Calculated properties

Crystal  Case  Method  Remark  N_contacts/A for Al(film)–N(electrode) [per nm²]  Closest Al(film)···N(electrode) contact [Å]  Average Al(film)–N(electrode) contact distance [Å]  N_contacts/A for Al(film)–Mo(electrode) [per nm²]  Closest Al(film)···Mo(electrode) contact [Å]  Average Al(film)–Mo(electrode) contact distance [Å]
wurtzite AlN(0001) capacitor with N-terminated MoN(0001) electrodes under short-circuit boundary conditions  8 cation planes thick, NiAs-type MoN strained to fit the film, abrupt single-domain model, at the interface that the polarization points toward  r2SCAN+rVV10  not checked against measurements; an electrode reconstructed  12.0  1.89  1.97  8.6  3.18  3.24